Computed values

Within BEEF-vdW on rescaled rev-vdW-DF2 geometries, the Ge_Zr defect 4.6 Å beneath the Si-terminated (021) surface of ZrSi2 (axes c < a < b) (remark: the same calculation in rev-vdW-DF2 missed its lab check on pure metals; metastable, as a structure with a displaced host atom lies lower) is found to have a substitution energy E_sub (Ge on the Zr site, elemental solid reference states) of 4.61 eV.
the Ag_Nb defect 4.1 Å beneath the Si-terminated (10-12) surface of NbSi2 was studied in BEEF-vdW on rescaled rev-vdW-DF2 geometries (remark: the same calculation in rev-vdW-DF2 missed its lab check on pure metals), where its substitution energy E_sub (Ag on the Nb site, elemental solid reference states) equals 3.74 eV.